[r2SCAN+SOC] Ag₅ZrLu₄ in P4/mmm, #123: E_form = -0.2 eV atom⁻¹
[LDA] ScYLi₂Se₄ in P2/m, #10: E_form = -1.7 eV atom⁻¹
[PBEsol+D3(BJ)] ordered Sn₀.₅Ge₀.₂₅Si₀.₂₅ in I4̄2d, #122 (remark: doubtful: it includes the strain energy of another functional's geometry): E_form = 0.1 eV atom⁻¹
[PBEsol] YGe in F4̄3m, #216: E_form = 0.2 eV atom⁻¹
[optPBE-vdW] Mo2WIr3AlGe2 in Pm (remark: doubtful: it includes the strain energy of another functional's geometry): E_form = 0.0 eV atom⁻¹
[SCAN+rVV10] Nb₂Pt₃S₈ in P3̄m1, #164: E_form = -0.7 eV atom⁻¹
[PBEsol] Ag₅Co₄Nb in P4/mmm, #123: E_form = 0.4 eV atom⁻¹
[r²SCAN] Pd₃Au₄Mn₂ in C2/m, #12 (remark: not the ground state): E_form = -0.3 eV atom⁻¹
[RPA@PBEsol] GaAu₂Co₂Sb in P6̄m2, #187 (remark: doubtful: it includes the strain energy of another functional's geometry): E_form = 0.1 eV atom⁻¹
[PET-OMat-S (machine-learned potential)] NaMnBi in P4/nmm: E_form = 0.1 eV atom⁻¹
[optB88-vdW] Ga₃In₃P₅As in P3m1, #156 (remark: doubtful: it includes the strain energy of another functional's geometry): E_form = -0.3 eV atom⁻¹
[r²SCAN] BaMgF2 in R-3m: E_form = -2.9 eV atom⁻¹
[r2SCAN+rVV10] Al₅Pt₄Ni in P3m1, #156 (remark: doubtful: it includes the strain energy of another functional's geometry): E_form = -0.5 eV atom⁻¹
[BEEF-vdW] NiSiP2 in Ima2 (remark: doubtful: it includes the strain energy of another functional's geometry): E_form = -0.2 eV atom⁻¹
[SevenNet-l3i5 (machine-learned potential)] Rb₂KCs₃Se₆ in Imm2, #44: E_form = -0.9 eV atom⁻¹
[r2SCAN+D3(BJ)] petzite AuAg₃Te₂ (remark: doubtful: it includes the strain energy of another functional's geometry): E_form = -0.1 eV atom⁻¹